DFT results

Task: estimate the r2SCAN+rVV10 result for the reaction EtOH → OEt* + H* (by O-H scission; EtOH = ethanol) on hydroxylated monoclinic ZrO2(-111) with 4.5 bridging OH nm⁻² (slab cell with a surface area of 1.33 nm²) (remark: not checked against measurements).
Answer: reaction energy to the adsorbed products, relative to the separated reactants -1.00 eV

Task: estimate the RPBE//rev-vdW-DF2 result for Ta(N(CH3)2)4* → Ta(N(CH3)2)3* + N(CH3)2* on the Al-terminated Al3Ta(110) surface (remark: the barrier may be too low, as DFT didn't follow the whole path).
Answer: energy barrier for the surface reaction from the adsorbed initial state 0.51 eV